beta-Ga₂O₃, In substituting for Ga next to Fe substituting for Ga, charge +1, spin 2, on the Ga site with 6 O at a mean 2.00 Å and the Ga site with 6 O at a mean 2.00 Å, about C1 symmetry, nucleus: O with 2 Ga at 1.84 Å and 1 Fe at 1.97 Å, 1.97 Å from the atom with the most spin; HSE06 hybrid DFT (remark: the ground state is unsure); Np↑ − Np↓ in the atom's PAW sphere 0.113 electrons
zircon-type HfSiO₄, Si antisite on the Hf site next to F substituting for O, charge 0, spin 1/2, about C1 symmetry, nucleus: O with 2 Si at 1.66 to 1.74 Å and 1 Hf at 2.35 Å, 1.74 Å from the atom with the most spin; HSE06 hybrid DFT; Np↑ − Np↓ in the atom's PAW sphere 0.036 electrons
monoclinic ZrO2 (space group P21/c), La on Zr's site next to a vacancy of O, charge -2, spin 1/2, on the O site with 3 Zr at a mean 2.09 Å, about C1 symmetry, nucleus: O with 3 Zr at 2.06 to 2.14 Å, 3.72 Å from the atom with the most spin; HSE06 hybrid DFT; Np↑ − Np↓ in the atom's PAW sphere 0.012 electrons
beta-Si₃N₄ (space group P6₃/m), Mg substituting for Si next to B substituting for Si, charge 0, spin 1/2, about C1 symmetry, nucleus: N with 2 Si at 1.63 to 1.66 Å and 1 Mg at 1.95 Å, 2.63 Å from the atom with the most spin; HSE06 hybrid DFT; Np↑ − Np↓ in the atom's PAW sphere 0.031 electrons
ordered Hf₀.₅Zr₀.₅O₂ (space group Pc), Sc substituting for Hf next to La substituting for Zr, polar orthorhombic phase, Hf and Zr in alternate (001) planes, charge -1, spin 1/2, about C1 symmetry, nucleus: O with 1 Zr at 2.11 Å, 2 Hf at 2.13 to 2.25 Å and 1 La at 2.46 Å, 4.68 Å from the atom with the most spin; HSE06 hybrid DFT (remark: this charge is never the stable one); Np↑ − Np↓ in the atom's PAW sphere 0.012 electrons
monoclinic HfO₂, Hf vacancy next to S substituting for O, charge -1, spin 1/2, on the O site with 3 Hf at a mean 2.08 Å, about C1 symmetry, nucleus: O with 3 Hf at 2.06 to 2.11 Å, 3.11 Å from the atom with the most spin; HSE06 hybrid DFT (remark: this charge is never the stable one); Np↑ − Np↓ in the atom's PAW sphere 0.024 electrons
wurtzite GaN (space group P63mc), Fe on Ga's site next to interstitial N, charge +2, spin 2, about C1 symmetry, nucleus: N with 1 Fe at 1.93 Å and 3 Ga at 1.96 Å, 1.93 Å from the atom with the most spin; HSE06 hybrid DFT (remark: may be spin-contaminated); Np↑ − Np↓ in the atom's PAW sphere 0.114 electrons
bixbyite In₂O₃, H in an interstitial position next to C substituting for O, charge 0, spin 1/2, about C1 symmetry, nucleus: O with 4 In at 2.15 to 2.24 Å, 2.94 Å from the atom with the most spin; HSE06 hybrid DFT (remark: this charge is never the stable one); Np↑ − Np↓ in the atom's PAW sphere 0.075 electrons
C-type Y₂O₃, Cu substituting for Y, charge -1, spin 1/2, on the Y site with 6 O at a mean 2.28 Å, about C1 symmetry, nucleus: O with 1 Cu at 2.13 Å and 3 Y at 2.24 to 2.34 Å, 2.13 Å from the atom with the most spin; HSE06 hybrid DFT; Np↑ − Np↓ in the atom's PAW sphere 0.065 electrons
h-BN, N antisite on the B site next to a N antisite on the B site, at the measured lattice, charge -1, spin 1/2, about C1 symmetry, nucleus: N with 3 N at 1.40 to 1.46 Å, part of the defect, 2.74 Å from the atom with the most spin; HSE06 hybrid DFT (remark: a lower, rearranged state exists); Np↑ − Np↓ in the atom's PAW sphere -0.002 electrons